1. single Ga atom on freestanding monolayer 1H-WSe$_2$ with an O_Se substitutional defect in the upper face, adsorbed from above: r2SCAN+rVV10 (remark: the spin state depends on the k-mesh) Hirshfeld moment of Ga 0.00 μB, net spin moment 1 μB